formula & symmetry & system & method & remark & result \\
\hline
initially bare Ag(111), after adsorbing 4.6 Br per nm² & - & reaction HBr(g) → Br(surface) + 1/2 H2(g), 0.86 nm² cell & rev-vdW-DF2//r²SCAN+rVV10 & r2SCAN+rVV10 missed its lab check & coverage-averaged reaction energy, 0 → this coverage -1.19 eV \\
Ir(111) (clean surface) & - & N atom (bonded to C and W) of intact adsorbed W(NtBu)2(NMe2)2, surface coverage 0.63 nm⁻² & r²SCAN on r²SCAN+rVV10 geometries & - & Q$_{Bader}$ of N (ground state) -1.18 e \\
SiC & P6$_3$mc, hexagonal & Ta on the Si sublattice at the C-terminated core of the Frank partial dislocation of vacancy character, 4H polytype, b = 1/4[0001], line direction ⟨11-20⟩, fault plane (0001), lowest-energy core found, one defect every 12.3 Å along the line & HSE06 on r²SCAN geometries & not checked against measurements & ground-state charge of the core-segregated defect with E$_F$ at the middle of the band gap 1 e; equilibrium charge state q in the bulk for E$_F$ = E$_{VBM}$ + E$_g$/2 1 e; +1/0 charge-state transition energy at the dislocation core, referenced to the bulk valence band edge 1.85 eV; 0/-1 charge-state transition energy at the dislocation core, referenced to the bulk valence band edge 2.18 eV; Fermi level above the bulk VBM at which the defect in the bulk changes between charge states +1 and 0 2.51 eV; Fermi level above the bulk VBM at which the defect in the bulk changes between charge states 0 and -1 3.13 eV \\
monoclinic ZrO2 & P21/c & C on O's site next to Y on Zr's site, charge +2, spin 1/2, on the O site with 3 Zr at a mean 2.09 Å, about C1 symmetry, nucleus: Zr with 6 O at 2.04 to 2.32 Å and 1 C at 2.54 Å, 2.54 Å from the atom with the most spin & PBEsol on HSE06 geometries & - & ∫(ρ↑ − ρ↓) dV over the atom's Voronoi cell 0.067 electrons \\
unmodified niobium (110) & - & ordered monolayer of the carboxylic acid C9H18O2 (R-COOH → RCOO* + ½ H2, R = octyl) & rev-vdW-DF2 & not checked against measurements; a small difference, which magnifies errors; at one density or more, a carboxylate has bent over, and binds through its carbon too & incremental reaction energy per added molecule (3.72 → 4.34 nm⁻², negative if exothermic) -3.2 eV; incremental reaction energy per added molecule (4.34 → 5.21 nm⁻², negative if exothermic) -2.7 eV \\
clean NiSi(010) (Pnma setting, b the shortest axis) & - & Co atom (bonded to H and 6 C, and to 2 Si of the surface) of intact adsorbed CoCp2, surface coverage 0.89 nm⁻² & PBEsol ΔSCF on r²SCAN+rVV10 geometries & not checked against measurements; the thin slab distorts; the surface is metastable, as it has a lower form; partly dissociated, with a bond stretched by over 18%; a bond of the surface opens; less sure for a transition metal in a compound & core-level Co 2p3/2 binding-energy shift (relative to Co bonded to 7 C in gaseous CoCp(CO)2, after adding the adsorbate-free surface's work function) -3.02 eV \\
bilayer of GaSe-type Ga2SeTe (Se-Ga-Ga-Te from the bottom) on ZrSe2 sliding from AbC AccA to AbC BaaB stacking & - & anion positions in capital letters, lowest plane first, strained to remove the lattice mismatch & rev-vdW-DF2 & not checked against measurements & lattice constant 3.856 Å \\
bare Ru(0001) & - & band of the C-H stretch of CH3 bonded to Ru and Si (the lower in wavenumber of 2 such; 2 modes per cell) at the reacting site before the step SiMe3* → SiMe2* + Me* (earlier: SiMe3(NMe2) dissociates at its bond to NMe2), 1.0 nm² cell & GGA-PBEsol & - & mean length of the bonds involved in the stretch 1.156 Å \\
amorphous In-Ga mixed oxide with a molar In-to-Ga ratio of 1:2 & - & O atom (bonded to 1 In and 2 Ga; 2.63 Å from the defect) at interstitial H (charge -1; as a hydroxyl; nearest metals Ga at 2.5 Å, Ga at 2.5 Å, Ga at 2.5 Å, Ga at 2.6 Å and In at 2.8 Å) & r²SCAN & such values missed their lab check; a learned potential made the glass; metals trap two of the electrons, and in HSE06 such forms are almost never as stable as charge +1; includes a lasting rearrangement of the glass & ¹⁷O NMR quadrupolar coupling parameter C_Q 3.68 MHz; EFG asymmetry parameter η 0.39 \\
amorphous 3:2:1 indium-gallium-zinc oxide & - & Zn atom (bonded to 4 O; 3.75 Å from the defect) at interstitial H (charge -1; as H on metal; nearest metals Ga at 1.5 Å, In at 2.3 Å, Ga at 3.4 Å, Ga at 3.7 Å and Zn at 3.8 Å) & LAK on r²SCAN geometries & such values missed their lab check; a learned potential made the glass; usually not the lowest form at this charge; includes a lasting rearrangement of the glass & zinc-67 quadrupolar coupling C_Q -16.0 MHz \\
reaction of SiF$_4$ with CH$_3$SH to form SiF$_3$SCH$_3$ and HF in the gas phase & - & - & transition-state theory with Eckart tunneling on ωB97M-V//ωB97X-D3(BJ) & this method missed its lab check on rates & log₁₀ reaction probability per collision (100 °C, high-pressure limit) -25.5; log₁₀ reaction probability per collision (200 °C, high-pressure limit) -21.1; log₁₀ reaction probability per collision (300 °C, high-pressure limit) -18.2; log₁₀ reaction probability per collision (400 °C, high-pressure limit) -16.1 \\
RhSi & Pnma & added P atom, having taken the site of one Si, which it pushed off & PBEsol + defect scattering theory & not checked against measurements; only the initial slope, as a whole at.% may add far less; less reliable, as a host atom has left its site; may depend on the cell's size; probably only metastable against splitting into two defects; may not be converged with the cell's size & direction-averaged residual resistivity per atomic percent in the dilute limit 210 μΩ cm per at.% \\
Ge(100)-(2×1) with 0.5 ML OH and 0.5 ML H (one of each on every dimer, OH all on one side of the row) & - & band of the N-C stretch of CH2 bonded to C and N (mixed with the C-C stretch of CH3 bonded to C; rock of CH3 bonded to C; 2 modes per cell) at the reacting site after the step O-H* + Hf(NEtMe)4 → O-Hf(NEtMe)3* + HNEtMe, lateral cell size 1.3 nm² & GGA-PBEsol & not checked against measurements; the product may have lower forms & IR band intensity per simulation cell (electric field along the surface normal) 7.6 km/mol \\
amorphous In-Ga-Zn oxide (In:Ga:Zn = 2:1:2) & - & Ga atom (bonded to 5 O; 2.95 Å from the defect) at interstitial H (charge -1; as a hydroxyl; nearest metals In at 2.7 Å, Zn at 2.7 Å, Zn at 2.7 Å, Ga at 2.9 Å and Zn at 3.0 Å) & LAK on r²SCAN geometries & such values missed their lab check; a learned potential made the glass; metals trap two of the electrons, and in HSE06 such forms are almost never as stable as charge +1; includes a lasting rearrangement of the glass & ⁷¹Ga QCC (C_Q) -16.1 MHz \\
SiI$_2$N(CH$_3$)$_2$* → SiIN(CH$_3$)$_2$* + I* on Si-terminated ZrSi$_2$(021) (c < a < b) & - & - & harmonic transition-state theory on rev-vdW-DF2 & this method missed its lab check on barriers; no saddle was found on the path & log10 of the reverse rate constant in s⁻¹ at 300 °C, per site at unit coverages 4.2 \\
amorphous 1:1:2 indium-gallium-zinc oxide & - & O atom (bonded to 2 Ga and 1 Zn; 3.70 Å from the defect) at an O vacancy with one H 3.1 Å away (charge -1; as H on metal; the missing O was bonded to 1 In, 1 Ga and 2 Zn; the metals nearest to the vacant site are In at 1.7 Å, In at 2.1 Å, Zn at 2.2 Å, Ga at 2.7 Å and Zn at 3.2 Å) & LAK on r²SCAN geometries & such values missed their lab check; a learned potential made the glass; metals trap two of the electrons, and in HSE06 such forms are almost never as stable as charge +1; includes a lasting rearrangement of the glass & ¹⁷O NMR quadrupolar coupling parameter C_Q 3.87 MHz \\
gaseous HfF4(SMe2) & - & name: (dimethyl sulfide)tetrafluorohafnium & G0W0@ωB97X-D3(BJ)//ωB97X-D3(BJ) & not checked against measurements & electron binding energy of occupied level 7, numbered downward from the highest with degenerate levels taken together 15.2 eV; electron binding energy of occupied level 8, numbered downward from the highest with degenerate levels taken together 15.4 eV; electron binding energy of occupied level 9, numbered downward from the highest with degenerate levels taken together 15.7 eV; electron binding energy of occupied level 10, numbered downward from the highest with degenerate levels taken together 15.7 eV; electron binding energy of occupied level 11, numbered downward from the highest with degenerate levels taken together 15.9 eV; electron binding energy of occupied level 12, numbered downward from the highest with degenerate levels taken together 16.5 eV \\
bare zinc-blende ZnS(110) & - & surface Zn atom (bonded to 3 S, and to S of the adsorbate; 0.2 Å below the adsorbate-free surface's top heavy atom) beside intact adsorbed EtSH, surface coverage 0.82 nm⁻² & HSE06 ΔSCF on r²SCAN+rVV10 geometries & its lab check passed, but had no case like this; its calibration, in a metal, may not carry over & Zn 2p3/2 core ionization energy (relative to the vacuum level of the surface with no adsorbate, calibrated using one experimental peak) 1027.23 eV \\
ZnF$_2$ (110) & - & ligand transfer F* + GaCl3 → Cl* + GaFCl2, which hands Cl to a top Zn atom (originally bonded to 5 F), lateral cell area of 1.65 nm² & HSE06-D3(BJ)//r²SCAN+rVV10 & not checked against measurements & energy of adsorption before the reaction step (negative if bound) -1.91 eV; energy of the separated products relative to the separated reactants 0.13 eV \\
Ga$_2$O$_3$ with an amorphous structure & - & O atom (bonded to 3 Ga; 2.06 Å from the defect) at interstitial H (charge +1; as a hydroxyl; nearest metals Ga at 2.4 Å, Ga at 2.4 Å, Ga at 2.8 Å, Ga at 3.0 Å and Ga at 3.3 Å) & HSE06 on r²SCAN geometries & such values missed their lab check; a learned potential made the glass & ¹⁷O NMR quadrupolar coupling parameter C_Q 5.64 MHz \\
α-Al$_2$O$_3$ & - & (C$_{\mathrm{O}}$–Cl$_{\mathrm{O}}$) defect complex, charge 0, spin 1/2, about C1 symmetry, nucleus: Al with 5 O at 1.78 to 2.03 Å and 1 Cl at 2.28 Å, 4.86 Å from the atom with the most spin & DD-PBE0 on HSE06 geometries & - & ∫(ρ↑ − ρ↓) dV over the atom's Voronoi cell 0.013 electrons \\
amorphous Ga-Zn mixed oxide with a molar Ga-to-Zn ratio of 5:1 & - & Ga atom (bonded to 5 O; to 4 O without the defect; 1.47 Å from the defect) at an O vacancy (charge +2; the missing O was bonded to 3 Ga; nearest metals Ga at 1.5 Å, Ga at 2.0 Å, Ga at 2.8 Å, Ga at 3.0 Å and Ga at 3.4 Å) & r²SCAN & not checked against measurements; a learned potential made the glass; without the cell's charged background, about 0.2 eV higher per unit of positive charge; with the core hole its sign may differ & Ga 1s binding energy shift in the initial-state approximation, relative to the Ga mean in the pristine film -0.28 eV; initial-state chemical shift of the Ga 1s XPS binding energy from the same atom's defect-free value -0.39 eV \\
amorphous Ga-Zn mixed oxide with a molar Ga-to-Zn ratio of 2:1 & - & O atom (neighbours Ga at 1.84 Å (which has 4 O), Ga at 1.90 Å (4 O), Ga at 1.90 Å (5 O)), melt-quench model no. 7, without defects, 1 eV smearing, energy calibration from the experimental ZnO peak position & r²SCAN with half a core hole & not checked against measurements; a learned potential made the glass & σ$_{peak}$ (O K-edge absorption, 1st of 3 peaks) 1.03 Mb; O K-edge XAS peak cross-section (peak 2 of 3) 0.84 Mb; O K-edge NEXAFS cross section at the 3rd of 3 maxima 0.67 Mb \\
amorphous In-Ga oxide (In:Ga = 1:5) & - & O atom (bonded to 1 In and 2 Ga; 3.19 Å from the defect) at interstitial H (charge -1; as H on metal; nearest metals Ga at 1.5 Å, In at 2.5 Å, Ga at 2.8 Å, Ga at 2.9 Å and Ga at 3.2 Å) & HSE06 on r²SCAN geometries & such values missed their lab check; a learned potential made the glass; usually not the lowest form at this charge & ¹⁷O NMR quadrupolar coupling parameter C_Q 5.38 MHz \\